Calculations on BaVCoP2 (I-4m2) (at 1.5 GPa) with r2SCAN yield a volume change of -1.801 %.
With PBEsol, we obtain for GdSc2ZnN (P4/mmm, #123) (at 7.5 GPa) a volume change of -6.368 %.